Simulation summary

Formula	Case	Method	Remark	Result
amorphous-phase In$_2$O$_3$	O atom (bonded to 4 In at 2.10 to 2.29 Å), defect-free, quenched sample 2	HSE06 on r2SCAN geometries	such values missed their lab check; a learned potential made the glass; the sign means little, as η is near 1	quadrupole coupling C_Q of ¹⁷O 2.19 MHz
beta-Ga2O3	Tc replacing Ga, 6-fold O-coordinated Ga site, mean distance 2.00 Å, total magnetic moment 2 μB for q = +2 and 3 μB for q = +1	r2SCAN + one-dimensional multiphonon theory with HSE06 coupling	the host also self-traps holes; the repulsion is overstated; such values missed their lab check badly, and real capture can be far faster	direct multiphonon capture cross-section at 300 K (hole capture at charge +1) 9.1e-22 cm²